Calculated properties

Within r²SCAN+U+rVV10 shifted to the HSE06 gap, VAg2KBr6 (space group No. 1) is found to have a static refractive index n(0) of 2.07, a high-frequency dielectric constant ε∞ of 4.27, an index of refraction at 589 nm of 2.07, a birefringence Δn at long wavelengths of 0.065, a birefringence at 589 nm of 0.227 and a photon energy at which the direct absorption coefficient reaches 1 μm⁻¹ of 1.78 eV.

Within r²SCAN shifted to the HSE06 gap, LiKSiP2 (space group No. 12) is found to have a static refractive index n(0) of 2.52, a high-frequency dielectric constant ε∞ of 6.35, an index of refraction at 589 nm of 2.64, a birefringence Δn at long wavelengths of 0.237, a birefringence at 589 nm of 0.175 and a photon energy at which the direct absorption coefficient reaches 1 μm⁻¹ of 1.47 eV.

Within r²SCAN+rVV10 shifted to the HSE06 gap, RhAgRb2Br6 (space group No. 164) is found to have a static refractive index n(0) of 2.01, a high-frequency dielectric constant ε∞ of 4.05, an index of refraction at 589 nm of 2.15, a birefringence Δn at long wavelengths of 0.007, a birefringence at 589 nm of 0.032 and a photon energy at which the direct absorption coefficient reaches 1 μm⁻¹ of 2.38 eV.

MnSr2KBr8 (space group No. 10) was studied in r²SCAN+U+rVV10 shifted to the HSE06 gap, where its static refractive index n(0) equals 1.90, its high-frequency dielectric constant ε∞ equals 3.61, its index of refraction at 589 nm equals 1.91, its birefringence Δn at long wavelengths equals 0.243, its birefringence at 589 nm equals 0.331 and its photon energy at which the direct absorption coefficient reaches 1 μm⁻¹ equals 1.34 eV.

Within r²SCAN shifted to the HSE06 gap, K3ScMo3O12 (space group Pca21) is found to have a static refractive index n(0) of 1.79, a high-frequency dielectric constant ε∞ of 3.19, an index of refraction at 589 nm of 1.82, a birefringence Δn at long wavelengths of 0.017, a birefringence at 589 nm of 0.019 and an Abbe coefficient of 31.

Within r²SCAN+rVV10 shifted to the HSE06 gap, C10H16AgF6N4P (space group No. 15) is found to have a static refractive index n(0) of 1.65, a high-frequency dielectric constant ε∞ of 2.71, an index of refraction at 589 nm of 1.69, a birefringence Δn at long wavelengths of 0.116, a birefringence at 589 nm of 0.099 and an Abbe coefficient of 20.

Within r²SCAN shifted to the HSE06 gap, Cu2LuTbO2Se2 (space group No. 99) is found to have a static refractive index n(0) of 2.61, a high-frequency dielectric constant ε∞ of 6.81, an index of refraction at 589 nm of 2.81, a birefringence Δn at long wavelengths of 0.082, a birefringence at 589 nm of 0.153 and a photon energy at which the direct absorption coefficient reaches 1 μm⁻¹ of 2.33 eV.

Within r²SCAN+rVV10 shifted to the HSE06 gap, TlGdPo2 (space group No. 166) is found to have a static refractive index n(0) of 3.29, a high-frequency dielectric constant ε∞ of 10.8, an index of refraction at 589 nm of 4.17, a birefringence Δn at long wavelengths of 0.029, a birefringence at 589 nm of 0.089 and a photon energy at which the direct absorption coefficient reaches 1 μm⁻¹ of 1.60 eV.

Within r²SCAN+rVV10 shifted to the HSE06 gap, InSI (space group No. 14) is found to have a static refractive index n(0) of 2.31, a high-frequency dielectric constant ε∞ of 5.34, an index of refraction at 589 nm of 2.46, a birefringence Δn at long wavelengths of 0.073, a birefringence at 589 nm of 0.100 and an Abbe coefficient of 11.

Within r²SCAN+U+rVV10 shifted to the HSE06 gap, CoLi2I4 (space group No. 121) is found to have a static refractive index n(0) of 1.90, a high-frequency dielectric constant ε∞ of 3.61, an index of refraction at 589 nm of 1.96, a birefringence Δn at long wavelengths of 0.004, a birefringence at 589 nm of 0.002 and an Abbe coefficient of 19.

Within r²SCAN+rVV10 shifted to the HSE06 gap, GaZnKBr4 (space group No. 11) is found to have a static refractive index n(0) of 1.94, a high-frequency dielectric constant ε∞ of 3.77, an index of refraction at 589 nm of 2.01, a birefringence Δn at long wavelengths of 0.074, a birefringence at 589 nm of 0.086 and an Abbe coefficient of 20.

Within r²SCAN shifted to the HSE06 gap, Tl4FrF5 (space group No. 12) is found to have a static refractive index n(0) of 1.92, a high-frequency dielectric constant ε∞ of 3.70, an index of refraction at 589 nm of 1.99, a birefringence Δn at long wavelengths of 0.005, a birefringence at 589 nm of 0.006 and an Abbe coefficient of 19.